| Crystal | Space group | System | Theory | Remark | Result |
|---|---|---|---|---|---|
| ZrO2:(Al,V) in the polar Pca2₁ phase, on 3.12% and 3.12% of cation sites respectively | - | stress-free, one Zr30AlVO64 SQS, most favourable unconstrained ferroelectric reversal path identified in a cell of 32 f.u. | r2SCAN meta-GGA | not checked against measurements | switching barrier 7.6 meV per formula unit |
| bare Si(100), with buckled dimers (p(2×2)) | - | C atom (bonded to 3 H and C; one of 4 alike) of intact adsorbed Zr(NEtMe)4, coverage 0.42 per nm² | r²SCAN on r²SCAN+rVV10 geometries | partly dissociated, with a bond stretched by over 18% | Bader charge of C (ground state) -0.02 e; Bader charge of C (with the core hole, counting its charge) -1.12 e; adsorbate's gain of Bader electrons with the core hole (which overstates the charge transfer) 0.21; range of the initial-state C 1s shifts over the like atoms (highest less lowest) 0.23 eV |
| extra germanium atom in H-free silicon oxycarbide glass containing 9% C | - | in charge state 0, mean value across supercells | r2SCAN meta-GGA | the glass is a bond-switching model | Bader charge of Ge (at the transition state of migration) 0.68 e; net spin moment (at the transition state of migration) 0.0 μB; distance from Ge to its nearest atom (at the transition state of migration) 1.96 Å; strain energy of the glass (at the transition state of migration) 4.01 eV |
| Pd2Al3 | P-3m1 | D5₁₃ structure, uniaxial tension along [2-1-10], all other stress components relaxed | r2SCAN meta-GGA | past the first instability in r2SCAN | strain energy (at 15% tensile strain) 165.7 meV/atom; strain energy (at 17.5% tensile strain) 213.3 meV/atom; strain energy (at 20% tensile strain) 262.5 meV/atom; strain energy (at 22.5% tensile strain) 312.0 meV/atom; strain energy (at 25% tensile strain) 360.9 meV/atom; strain energy (at 27.5% tensile strain) 408.5 meV/atom |
| β-Si3N4(0001) with 6.0 NH2 and 6.0 NH per nm² | - | etch step (*N)2(*NH)SiCl + HF(g) → (*N)2SiClF···*NH2 (HF adding across the Si-N back bond (to *NH)), 1.50 nm² cell | rev-vdW-DF2//r²SCAN+rVV10 | r2SCAN+rVV10 missed its lab check on barriers; a higher saddle may lie on the way | activation barrier (from the adsorbed state) 1.53 eV |
| a Si dangling bond (backed by three O) near the interface of SiO2 on Si0.75Ge0.25(001) strained to Si | - | 3.6 Å into the amorphous SiO2 from interface 2, total charge 0, reaction: Si• + HF → Si-F + H | HSE06 hybrid DFT | one path at one site in one model; not checked against measurements | reaction energy from separated reactants to separated products -1.00 eV |
| amorphous oxide of Ga and Zn in the atomic ratio 1:1 | - | Zn atom (bonded to 4 O at 1.91 to 2.11 Å) (the lower in coupling of 2 such), pristine, quenched model 7 | LAK on r²SCAN geometries | such values missed their lab check; a learned potential made the glass | quadrupole coupling C_Q of ⁶⁷Zn 21.6 MHz |
| monoclinic HfO2 | P21/c | interstitial Ir, charge 0, spin 1/2, about C1 symmetry, nucleus: Ir with 4 O at 2.07 to 2.47 Å and 4 Hf at 2.51 to 2.83 Å, part of the defect and with the most spin | HSE06 hybrid DFT | transition-metal guests' couplings missed their lab check; this charge is never the stable one; much of the isotropic part may be the PAW potential's error; the PAW potential made test molecules' isotropic parts too large; the orbital term is left out, and may be large; the isotropic part lacks core polarization; in a test radical the isotropic part was over 25% off the all-electron value | isotropic ¹⁹³Ir hyperfine coupling a 204 MHz |
| gaseous Pt(CO)3(NMe3) | - | name: tricarbonyl(trimethylamine)platinum | binary-encounter-Bethe (BEB) theory on Hartree-Fock orbitals with an ωB97M-V threshold | not checked against measurements | peak total electron-impact ionization cross section 23.7 Å²; electron energy at the peak of the ionization cross section 85 eV |
| amorphous In-Zn oxide (In:Zn = 1:5) | - | O atom (bonded to 4 Zn; 2.80 Å from the defect) at an O vacancy holding two H (charge +2; as one H on metal and a hydroxyl; the missing O was bonded to 2 In and 2 Zn; nearest metals Zn at 1.9 Å, Zn at 1.9 Å, In at 2.6 Å, In at 2.9 Å and Zn at 3.3 Å) | r2SCAN meta-GGA | such values missed their lab check; a learned potential made the glass | quadrupole coupling C_Q of ¹⁷O 3.04 MHz; field-gradient asymmetry η 0.38 |
| Co | Fm-3m | B step (close-packed, with a triangular microfacet) on the (111) surface, unreconstructed, one layer high, from the vicinal (331) surface with terraces 5.0 Å wide | DFT (PBEsol) | such dipoles came out smaller than the few measured ones | step dipole moment per period (positive if it lowers the work function) 0.198 D |
| alpha-Al2O3 | R-3c | vacancy on the oxygen sublattice neighboring a hafnium atom occupying an aluminum lattice site (VO–HfAl), charge -2, spin 1/2, about C1 symmetry, nucleus: O with 3 Al at 1.83 to 1.99 Å and 1 Hf at 2.11 Å, 2.11 Å from the atom with the most spin | HSE06 hybrid DFT | - | net p spin on the atom (in its PAW sphere) 0.023 electrons |